Calculated properties

Compound, Functional, one-shot GW band gap [eV]
γ-yttrium disilicate, G0W0@r2SCAN, 7.76